{"compound": "IrSi (iridium monosilicide)", "space_group": "Pnma", "system": "Zr impurity, chemical potentials bounded by the elemental phases or spontaneous vacancy formation, competing compounds not considered", "method": "PBEsol on r²SCAN geometries", "remark": "the same calculation in r2SCAN missed its lab check; may not be converged with the cell's size; this route is in doubt", "equilibrium Ea for Ir-vacancy-assisted diffusion from the ground-state site, Ir-rich [eV]": 4.89, "equilibrium activation energy Q for diffusion via Ir vacancies in the Si-rich limit, measured from its lowest-energy site [eV]": 2.59}
{"compound": "pristine (001) facet of C54-type TiSi2", "system": "C atom (bonded to 3 H and N; one of 4 alike) of intact adsorbed Hf(NEtMe)4, 0.64 nm⁻² coverage", "method": "RPBE ΔSCF on r²SCAN+rVV10 geometries", "remark": "not checked against measurements; the thin slab distorts; the surface is metastable, as it has a lower form", "core-level C 1s binding-energy shift (relative to C bonded to 3 H and N in gaseous Hf(NEtMe)4, a mean over 4 such atoms, after adding the adsorbate-free surface's work function) [eV]": -1.50}
{"compound": "Pmc21 MgZnO2 doped with 1.3×10^21 cm^-3 Zr on Zn sites (6.25% substitution)", "system": "ordered alloy, neutral dopants in a periodic supercell, undoped r2SCAN lattice parameters, without SOC", "method": "HSE06 on r²SCAN geometries", "remark": "not checked against measurements", "computed average in-gap impurity band energy relative to the VBM [eV]": 3.55, "computed E_bottom(in-gap impurity band) − EV [eV]": 3.15, "computed upper edge of the in-gap impurity band relative to the VBM [eV]": 3.64, "in-gap impurity band (IB) occupancy [%]": 100, "degree of localisation on Zr of the impurity band in the gap [%]": 3, "proportion of the impurity-induced gap states on the zirconium atom's nearest neighbours [%]": 2}
{"compound": "a-In–Ga–Zn–O with cation ratio In:Ga:Zn = 2:1:3", "system": "O atom (neighbours Zn at 2.10 Å (which has 5 O), In at 2.20 Å (5 O), In at 2.27 Å (5 O), In at 2.33 Å (6 O); 2.66 Å from the defect) at an O vacancy (charge +2; the missing O was bonded to 2 In and 2 Zn; nearest metals Zn at 2.5 Å, Zn at 2.5 Å, In at 2.5 Å, In at 3.0 Å and Zn at 3.1 Å), broadening of 1 eV, energy axis shifted so the ZnO peak matches experiment", "method": "r²SCAN with half a core hole", "remark": "not checked against measurements; a learned potential made the glass", "σ_peak (O K-edge absorption, 1st of 3 peaks) [Mb]": 1.15, "σ_abs at O K-edge peak 2 of 3 [Mb]": 1.00, "O K-edge absorption cross section at the 3rd of 3 peaks [Mb]": 0.45}
{"compound": "S on As's site with added H near the interface of Al2O3 on As-terminated In0.5Ga0.5As(001)", "system": "interface 1 (Al2O3 on the upper As-terminated In0.5Ga0.5As(001) face), 4.0 Å into the In0.5Ga0.5As", "method": "HISS", "remark": "one site in one model; its depth differs with its charge; not checked against measurements", "energy cost of removing the bound H as a free atom with the Fermi energy at the valence band edge Ev of In0.5Ga0.5As [eV]": 1.95}
{"compound": "CdTe (F-43m) with Na on 1.56% of the Cd sites (2.3×10²⁰ cm⁻³)", "system": "periodic array of neutral dopants, at the undoped r2SCAN+rVV10 lattice, no spin-orbit coupling", "method": "LAK on r²SCAN geometries", "remark": "not checked against measurements", "doping-induced valence band edge shift (aligned at the host cores) [eV]": 0.030, "retained spectral weight at the valence band maximum (VBM) [%]": 96, "atom-projected weight of Na at the valence band edge EV [%]": 0.1, "EC(doped) − EC(undoped) with the host cores aligned [eV]": 0.043, "remaining spectral weight at the bottom of the conduction band [%]": 98, "atom-projected weight of Na at the conduction band edge EC [%]": 0.1}
{"compound": "the third transition state in the aqueous oxidation of the Si-Si bond of Si(AsH2)(SiH3)(OH)-SiH3 (a cluster model of silicon with arsenic) by H2O2", "system": "3 further explicit waters, etchant at 1 mol/L, multistep oxidation; at this point: Si-O forms, Si-Si breaks, O-O breaks and 3 H transfers", "method": "B3LYP-D4/C-PCM", "r(Si–Si_leaving) [Å]": 2.469, "imaginary-mode frequency νi (magnitude) [cm-1]": 357}
{"compound": "Ga2O3 with an amorphous structure", "system": "Ga atom (bonded to 5 O; 3.36 Å from the defect) at interstitial H (charge -1; as H on metal; nearest metals Ga at 1.5 Å, Ga at 2.5 Å, Ga at 2.8 Å, Ga at 3.2 Å and Ga at 3.4 Å)", "method": "DFT-r2SCAN", "remark": "such values missed their lab check; a learned potential made the glass; usually not the lowest form at this charge", "C_Q(⁷¹Ga) [MHz]": -28.3, "EFG asymmetry parameter η": 0.62}